Zn2GeO4 (P4122) by r2SCAN meta-GGA => largest shear thickness coupling k2 0.0 %, largest clamped film e31f 0.01 C/m², largest harvesting figure 0 GPa
ZnSiAsP (I212121) by r2SCAN meta-GGA => largest shear thickness coupling k2 0.1 %, largest clamped film e31f 0.12 C/m², largest harvesting figure 0.1 GPa
BaS3 (P-421m) by r2SCAN+rVV10 and r2SCAN => largest shear thickness coupling k2 2.7 %, largest clamped film e31f 0.37 C/m², largest harvesting figure 1.5 GPa
ordered CdSe0.5S0.5 (P-4m2) by r2SCAN+rVV10 and r2SCAN => largest shear thickness coupling k2 3.8 %, largest clamped film e31f 0.31 C/m², largest harvesting figure 1.2 GPa
ZrSeS (P3m1) by r2SCAN+rVV10 and r2SCAN => largest shear thickness coupling k2 0.4 %, largest clamped film e31f 0.31 C/m², largest harvesting figure 0.26 GPa
NaPO3NH3 (P63) by r2SCAN meta-GGA => largest shear thickness coupling k2 6.4 %, largest clamped film e31f 0.04 C/m², largest harvesting figure 0.03 GPa
SrNiTeO6 (P312) by r2SCAN+U => largest shear thickness coupling k2 2.2 %, largest clamped film e31f 0.54 C/m², largest harvesting figure 2.9 GPa
Zr15VO32 (P1) by r2SCAN+U and HSE06 => largest shear thickness coupling k2 0.5 %, largest clamped film e31f 0.33 C/m², largest harvesting figure 0.58 GPa
Ca2MnAs2 (Cmc21) by r2SCAN and PBEsol+U => largest shear thickness coupling k2 5.1 %, largest clamped film e31f 0.62 C/m², largest harvesting figure 2.7 GPa
Zr2Ni2InBi (I-42d) by r2SCAN meta-GGA => largest shear thickness coupling k2 0.4 %, largest clamped film e31f 0.29 C/m², largest harvesting figure 0.34 GPa
Zn2SiO5 (Imm2) by r2SCAN meta-GGA => largest shear thickness coupling k2 5.1 %, largest clamped film e31f 0.61 C/m², largest harvesting figure 7.6 GPa
Cs2Te3 (Cmc21) by r2SCAN+rVV10 and r2SCAN => largest shear thickness coupling k2 7.9 %, largest clamped film e31f 0.25 C/m², largest harvesting figure 0.66 GPa
FeTiO3 (Cc) by r2SCAN+U and HSE06 => largest shear thickness coupling k2 30.1 %, largest clamped film e31f 2.46 C/m², largest harvesting figure 21.2 GPa
Ga2Se2S (Cc) by r2SCAN meta-GGA => largest shear thickness coupling k2 2.0 %, largest clamped film e31f 0.27 C/m², largest harvesting figure 0.72 GPa
ScAlV2O6 (P1) by r2SCAN+U and HSE06 => largest shear thickness coupling k2 6.0 %, largest clamped film e31f 1.36 C/m², largest harvesting figure 13.8 GPa
Ba3Sr3Sb4As2 (P-62m) by r2SCAN+rVV10 and r2SCAN => largest shear thickness coupling k2 0.5 %, largest clamped film e31f 0.12 C/m², largest harvesting figure 0.17 GPa
Sr2Ti6O11N2 (Cm) by r2SCAN meta-GGA => largest shear thickness coupling k2 2.2 %, largest clamped film e31f 0.92 C/m², largest harvesting figure 2.9 GPa
CuInTeS (Cc) by r2SCAN+rVV10 and r2SCAN => largest shear thickness coupling k2 0.6 %, largest clamped film e31f 0.17 C/m², largest harvesting figure 0.2 GPa
Na5WO4N (Cmc21) by r2SCAN meta-GGA => largest shear thickness coupling k2 1.0 %, largest clamped film e31f 0.28 C/m², largest harvesting figure 0.82 GPa
Y2Mo3O12 (P-421m) by r2SCAN meta-GGA => largest shear thickness coupling k2 1.2 %, largest clamped film e31f 0.18 C/m², largest harvesting figure 0.46 GPa
Zn2GeSiN4 (I-4) by r2SCAN meta-GGA => largest shear thickness coupling k2 1.4 %, largest clamped film e31f 0.44 C/m², largest harvesting figure 2.3 GPa
ordered Ba1.5Sr0.5Si (Pmc21) by r2SCAN meta-GGA => largest shear thickness coupling k2 0.7 %, largest clamped film e31f 0.23 C/m², largest harvesting figure 0.18 GPa
BaSrMgWO6 (F-43m) by r2SCAN meta-GGA => largest shear thickness coupling k2 0.9 %, largest clamped film e31f 0.43 C/m², largest harvesting figure 0.84 GPa
Nb3O7F (Cm) by r2SCAN meta-GGA => largest shear thickness coupling k2 3.1 %, largest clamped film e31f 0.72 C/m², largest harvesting figure 3.4 GPa
KLaGeSe4 (P21) by r2SCAN+rVV10 and r2SCAN => largest shear thickness coupling k2 2.6 %, largest clamped film e31f 0.21 C/m², largest harvesting figure 0.55 GPa
AlVMoO6 (P42nm) by r2SCAN+U and HSE06 => largest shear thickness coupling k2 0.1 %, largest clamped film e31f 0.23 C/m², largest harvesting figure 0.11 GPa
Sr4Sn4O11 (P1) by r2SCAN meta-GGA => largest shear thickness coupling k2 16.7 %, largest clamped film e31f 2.14 C/m², largest harvesting figure 18.4 GPa
Sr2LaNbN4 (Pmn21) by r2SCAN meta-GGA => largest shear thickness coupling k2 36.6 %, largest clamped film e31f 2.28 C/m², largest harvesting figure 27.1 GPa
MgZn2CrN4 (Pmn21) by r2SCAN meta-GGA => largest shear thickness coupling k2 3.7 %, largest clamped film e31f 0.94 C/m², largest harvesting figure 5.9 GPa